First-principles data

At the MACE-MPA-0+D3(BJ) (machine-learned potential) level, Sb2STe2 (Pm) (remark: without LO-TO splitting) shows an ω_max(Γ) of 226 1/cm. According to HSE06, Ag4Cu (Cmcm) has a calculated VBM–CBM gap of 0.00 eV. At the LDA level, a neutral H interstitial defect in CaSb2O4 (C2/m) (28-atom supercell, referenced to the pure elements) (remark: doubtful: it includes the strain energy of another functional's geometry) shows a defect formation enthalpy ΔH_f of 0.94 eV. At the mBJ level, LiGaSeS (I212121) shows an energy at which optical absorption first reaches 10 per micrometre of 4.271 eV, a 589 nm reflectivity of 14.63 %, an index of refraction at 589 nm of 2.239, an extinction coefficient at 589 nm of 0.000, an index of refraction at 193 nm of 2.607 and an extinction coefficient at 193 nm of 1.387.